Calculated properties

At the HSE06 on r2SCAN geometries level, an O atom (bonded to 2 In and 1 Ga; to 3 In and 1 Ga without the defect; 3.57 Å from the defect) at an O vacancy (charge +2; the missing O was bonded to 2 In and 1 Ga; nearest metals Ga at 2.0 Å, In at 2.3 Å, In at 2.6 Å, Ga at 2.9 Å and Ga at 3.7 Å) in amorphous In-Ga oxide (In:Ga = 2:1) (remark: such values missed their lab check; a learned potential made the glass) shows a ¹⁷O quadrupole coupling C_Q (eQV_zz/h) of 4.62 MHz.
According to HSE06 on r2SCAN geometries, an O atom (bonded to 3 In and 1 Ga; 3.41 Å from the defect) at an O vacancy holding one H (charge +1; as H on metal; the missing O was bonded to 3 In and 1 Ga; nearest metals Ga at 2.0 Å, In at 2.1 Å, In at 2.2 Å, In at 2.4 Å and In at 3.6 Å) in amorphous indium gallium oxide with an atomic In:Ga ratio of 3:1 (remark: such values missed their lab check; a learned potential made the glass) has a ¹⁷O quadrupole coupling C_Q (eQV_zz/h) of 2.75 MHz.
At the HSE06 on r2SCAN geometries level, an O atom (bonded to 1 In, 1 Ga and 1 Zn; 2.93 Å from the defect) at an O vacancy with one H 2.3 Å away (charge -1; as H on metal; the missing O was bonded to 1 In, 2 Ga and 1 Zn; the metals nearest to the vacant site are Ga at 1.6 Å, In at 1.7 Å, Ga at 2.5 Å, Zn at 2.6 Å and In at 3.7 Å) in amorphous phase of In-Ga-Zn-O with 1:2:1 cation stoichiometry (remark: such values missed their lab check; a learned potential made the glass; metals trap two of the electrons, and in HSE06 such forms are almost never as stable as charge +1) shows a ¹⁷O quadrupole coupling C_Q (eQV_zz/h) of 4.32 MHz.
According to r2SCAN meta-GGA, an O atom (bonded to 4 In; 3.76 Å from the defect) at interstitial H (charge +1; as a hydroxyl; nearest metals Ga at 2.4 Å, In at 2.6 Å, Ga at 2.6 Å, In at 2.9 Å and In at 2.9 Å) in amorphous phase of In-Ga-Zn-O with 3:1:1 cation stoichiometry (remark: such values missed their lab check; a learned potential made the glass) has a ¹⁷O quadrupole coupling C_Q (eQV_zz/h) of 1.31 MHz and an EFG tensor asymmetry of 0.85.